Computed values

Calculations on CsNaHgS$_{2}$ (space group I-4m2) with WC yield a hole effective mass (harmonic mean over directions) of 0.455 m0, a polycrystalline shear modulus in the Voigt-Reuss-Hill approximation of 12.75 GPa, an aggregate Young's modulus Y (VRH) of 32.41 GPa, an elastic stiffness c11 of 53.92 GPa and an elastic stiffness c12 of 12.66 GPa.
With r2SCAN meta-GGA, we obtain for AlSc2In3N6 (space group P3m1) (remark: doubtful) a hole effective mass (harmonic mean over directions) of 0.581 m0.
With r2SCAN+rVV10+SOC, we obtain for LaH2I (space group P-3m1) a hole effective mass (harmonic mean over directions) of 1.470 m0.
With rVV10, we obtain for Sc$_{2}$SiGeSe$_{6}$ (space group R3) (remark: doubtful: two programs disagree under rVV10) a hole effective mass (harmonic mean over directions) of 0.535 m0.
Calculations on BaGe$_{2}$Br$_{6}$ (space group C2/m) with rVV10 (remark: doubtful) yield a hole effective mass (harmonic mean over directions) of 1.376 m0.
Calculations on BaSiSe$_{3}$ (space group C2/m) with r2SCAN meta-GGA (remark: doubtful) yield a hole effective mass (harmonic mean over directions) of 1.117 m0.
With r2SCAN meta-GGA, we obtain for Pb$_{4}$HgSSe$_{4}$ (space group R3m) (remark: doubtful) a hole effective mass (harmonic mean over directions) of 0.273 m0.
With r2SCAN meta-GGA, we obtain for potassium diiodoaurate (space group C2/m) (remark: doubtful) a hole effective mass (harmonic mean over directions) of 1.624 m0.
With r2SCAN meta-GGA, we obtain for Na2Al2STeSe2 (space group C2) a hole effective mass (harmonic mean over directions) of 1.441 m0.
Calculations on TiSnS$_{4}$ (space group P3m1) with rVV10 yield a hole effective mass (harmonic mean over directions) of 0.798 m0.
With TASK, we obtain for InGa5Sb6 (space group P3m1) a hole effective mass (harmonic mean over directions) of 0.077 m0.
Calculations on CsAcSSe (space group R3m) with LAK (remark: doubtful) yield a hole effective mass (harmonic mean over directions) of 1.084 m0.
Calculations on TlGa$_{2}$Al$_{3}$As$_{6}$ (space group P3m1) with r2SCAN meta-GGA yield a hole effective mass (harmonic mean over directions) of 0.169 m0.
Calculations on Mg$_{3}$BeH$_{4}$F$_{4}$ (space group C2) with r2SCAN meta-GGA (remark: doubtful) yield a hole effective mass (harmonic mean over directions) of 3.057 m0.
With TASK, we obtain for AuGaSeS (space group C2) a hole effective mass (harmonic mean over directions) of 0.617 m0.
With r2SCAN meta-GGA, we obtain for ZnCd$_{5}$Se$_{2}$Te$_{4}$ (space group P3m1) a hole effective mass (harmonic mean over directions) of 0.276 m0.
Calculations on YAgS$_{2}$ (space group P3m1) with DFT (PBEsol) yield a hole effective mass (harmonic mean over directions) of 0.557 m0, a polycrystalline shear modulus in the Voigt-Reuss-Hill approximation of 19.26 GPa, an aggregate Young's modulus Y (VRH) of 53.08 GPa, an elastic stiffness c11 of 116.7 GPa and an elastic stiffness c12 of 52.94 GPa.
With r2SCAN+SOC, we obtain for YTlGeI$_{6}$ (space group P312) a hole effective mass (harmonic mean over directions) of 1.690 m0.
With TASK, we obtain for ScPb$_{2}$TaO$_{6}$ (space group Amm2) a hole effective mass (harmonic mean over directions) of 0.687 m0.
With r2SCAN meta-GGA, we obtain for Ge2S3Se (space group Pm) a hole effective mass (harmonic mean over directions) of 0.504 m0.
With DFT-LDA, we obtain for Li$_{3}$AuCl$_{4}$ (space group R3m) a hole effective mass (harmonic mean over directions) of 2.977 m0.
Calculations on Al$_{5}$P$_{3}$As$_{2}$ (space group Imm2) with DFT-LDA yield a hole effective mass (harmonic mean over directions) of 0.407 m0.
Calculations on ScTaN$_{2}$O (space group Fmm2) with DFT (PBEsol) (remark: doubtful) yield a hole effective mass (harmonic mean over directions) of 1.314 m0.
Calculations on TeSePtS$_{6}$ (space group Cm) with rev-vdW-DF2 yield a hole effective mass (harmonic mean over directions) of 0.786 m0 and a Γ-point frequency of the computational cell's topmost phonon branch of 328.2 1/cm.
With r2SCAN meta-GGA, we obtain for Cu2InAlTe4 (space group I-4) a hole effective mass (harmonic mean over directions) of 0.227 m0.
Calculations on zinc silicon nitride (space group R-3m) (+1.6% uniaxial deformation along [0001]) with mBJ yield a hole effective mass (harmonic mean over directions) of 0.741 m0.
Calculations on Mg$_{2}$VO$_{3}$ (space group Immm) with HSE06 hybrid DFT yield a hole effective mass (harmonic mean over directions) of 3.497 m0 and a largest local spin magnetic moment μ$_{spin}$ of 2.337 Bohr magnetons.
With r2SCAN meta-GGA, we obtain for YSc$_{2}$AlN$_{4}$ (space group R-3m) a hole effective mass (harmonic mean over directions) of 0.420 m0.
Calculations on MgLi$_{4}$P$_{2}$ (space group P4$_{2}$/mnm) with r2SCAN meta-GGA yield a hole effective mass (harmonic mean over directions) of 0.820 m0.
With AK13, we obtain for In$_{3}$P$_{2}$Sb (space group Cm) a hole effective mass (harmonic mean over directions) of 0.169 m0.
Calculations on BiGaF$_{6}$ (space group R-3) with DFT (PBEsol) yield a hole effective mass (harmonic mean over directions) of 1.982 m0, a polycrystalline shear modulus in the Voigt-Reuss-Hill approximation of 19.14 GPa, an aggregate Young's modulus Y (VRH) of 38.80 GPa, an elastic stiffness c11 of 33.84 GPa and an elastic stiffness c12 of -13.27 GPa.
With HSE06 hybrid DFT, we obtain for Pb$_{2}$Sn$_{2}$SeTe$_{3}$ (space group R-3m) (remark: doubtful) a hole effective mass (harmonic mean over directions) of 0.081 m0.